First-principles data

Q: What does r²SCAN give for an In atom (bonded to 6 O; 3.91 Å from the defect) at interstitial H (charge -1; as H on metal; nearest metals Zn at 1.6 Å, In at 1.9 Å, Ga at 2.5 Å, Ga at 3.0 Å and Ga at 3.4 Å) in a-In–Ga–Zn–O with cation ratio In:Ga:Zn = 1:1:2 (remark: not checked against measurements; a learned potential made the glass; usually not the lowest form at this charge; includes a lasting rearrangement of the glass; without the cell's charged background, about 0.2 eV higher per unit of positive charge; with the core hole its sign may differ)?
A: The initial-state In 1s binding-energy shift (relative to its element's mean in the defect-free film) is -0.44 eV and the initial-state In 1s binding-energy shift (relative to the same atom without the defect) is -0.12 eV.

Task: estimate the DD-PBE0 on HSE06 geometries result for a defect pair of substitutional Ga on the Si site and substitutional Zr on the Si site (Ga(Si)–Zr(Si)) in α-quartz SiO2 (charge 0, spin 1/2, about C1 symmetry, nucleus: Si with 4 O at 1.61 to 1.63 Å, 3.21 Å from the atom with the most spin) (remark: HSE06, which gave the structure, may spread the hole too far; the isotropic part lacks core polarization).
Answer: isotropic ²⁹Si hyperfine coupling a 0.37 MHz and axial ²⁹Si hyperfine coupling b (A∥ = a + 2b) -0.44 MHz

Task: estimate the HSE06 on r2SCAN geometries result for indium-doped cubic ZnS (space group F-43m), 6.25% Zn-site substitution, 1.6×10²¹ cm⁻³ (periodic charge-neutral doping, pristine r2SCAN lattice constants, SOC not included) (remark: not checked against measurements).
Answer: computed mean energy of the majority-spin In s level in the gap (above the valence band edge) 2.84 eV, computed bottom of the majority-spin In s level in the gap (above the valence band edge) 2.75 eV, computed top of the majority-spin In s level in the gap (above the valence band edge) 2.87 eV, filling of the majority-spin In s level in the gap 100 % and share on In of the majority-spin In s level in the gap 43 %

Task: estimate the G0W0@ωB97X-D3(BJ)//ωB97X-D3(BJ) result for gaseous AlH2Ph (name: dihydrido(phenyl)aluminium) (remark: not checked against measurements).
Answer: binding energy of occupied level 14 (counted from the highest, with levels of like energy grouped) 26.3 eV

Q: What does r2SCAN+rVV10 give for the band of the rock of CH3 bonded to C (mixed with the C-C stretch of CH3 bonded to C; the highest in wavenumber of 3 such; one mode per cell) at the reacting site before the step O-H* + O-SiH2(NHtBu)* → (O)2SiH2* + tBuNH2 (earlier: SiH2(NHtBu)2 binds at O-H and loses NHtBu as tBuNH2) on a-InGaZnO4 with 6.9 surface OH sites per nm² (in-plane cell area of 1.2 nm²) (remark: not checked against measurements; one small patch, and a learned potential made the glass)?
A: The infrared intensity (per cell, field normal to the surface) is 0.2 km/mol.

Q: What does harmonic transition-state theory on rev-vdW-DF2 give for the HCOOH* → HCO* + OH* step on acac-precovered Rh(111) (1.9 acac nm⁻²) (1.57 nm² cell, acac: acetylacetonate) (remark: this method missed its lab check on clean surfaces' barriers; any barrier to entering the layer is left out)?
A: The log10 of the reaction probability per collision from the gas (300 °C, if the layer doesn't block it) is -1.0.

Task: estimate the HSE06 on r2SCAN geometries result for an O atom (bonded to 2 In and 1 Zn; 2.77 Å from the defect) at an O vacancy (charge +2; the missing O was bonded to 3 In and 1 Zn; nearest metals In at 2.3 Å, Zn at 2.4 Å, In at 2.7 Å, In at 2.8 Å and In at 3.0 Å) in amorphous indium-zinc oxide (2:1 In:Zn) (remark: such values missed their lab check; a learned potential made the glass; includes a lasting rearrangement of the glass).
Answer: quadrupole coupling C_Q of ¹⁷O 3.52 MHz

Task: estimate the harmonic transition-state theory on RPBE//rev-vdW-DF2 result for the reaction HCOOH* → COOH* + H* on Mo(110) precovered with 1.7 C6H6 per nm² (1.75 nm² cell) (remark: the barrier may be too high, as the path starts above the reactants' lowest state; any barrier to entering the layer is left out).
Answer: log10 of the reaction probability per collision from the gas (300 °C, if the layer doesn't block it) -0.5

Q: What does B2GP-PLYP-D3(BJ)//ωB97X-D3(BJ) give for the gas-phase dissociative electron attachment e⁻ + CoCl2(NCMe) → CoCl(NCMe)⁻ (rearranged) + Cl (NCMe: acetonitrile) (remark: not checked against measurements)?
A: The thermochemical threshold energy at 0 K is 2.32 eV.

Q: What does PBEsol on r2SCAN+rVV10 geometries give for a shorted capacitor of polar (Pca21) Hf0.5Zr0.5O2 (111) between Rh(111) electrodes (6 cation planes thick, ordered alloy, fcc Rh strained to fit the film, abrupt single-domain model, polarization counted from cubic fluorite, with 1 O removed for each outermost cation at its top interface, polarized toward the top interface) (remark: not checked against measurements; includes any change in the interface's reconstruction)?
A: The energy change from the stoichiometric interface (relative to O2 at 0 K, uncorrected) is 3.64 eV per O removed.

Q: What does r²SCAN give for an ordered alloy with W on 1 of 16 Cu sites in Cu in Fm-3m (neutral Cu15W cell of symmetry Im-3m, in tension along [110], other stresses relaxed)?
A: The transverse strain (perpendicular to the load and to [001], at 1% tensile strain) is 0.2 %, the transverse strain (perpendicular to the load and to [001], at 2.5% tensile strain) is 0.5 %, the transverse strain (perpendicular to the load and to [001], at 5% tensile strain) is 1.2 %, the transverse strain (perpendicular to the load and to [001], at 6.2% tensile strain) is 1.7 %, the transverse strain (perpendicular to the load and to [001], at 6.9% tensile strain) is 2.0 % and the transverse strain (perpendicular to the load and to [001], at 7.5% tensile strain) is 2.3 %.

Q: What does r²SCAN give for C on Sn's site in Zn2SnO4 in P4122 (remark: this charge state isn't settled)?
A: The distance from the C atom to its nearest neighbour, O (charge +4) is 1.28 Å, the displacement of the C atom from the lattice site (charge +4) is 1.30 Å, the distance from the C atom to its nearest neighbour, O (charge +2) is 1.28 Å, the displacement of the C atom from the lattice site (charge +2) is 1.14 Å, the distance from the C atom to its nearest neighbour, O (charge +1) is 1.28 Å and the displacement of the C atom from the lattice site (charge +1) is 1.18 Å.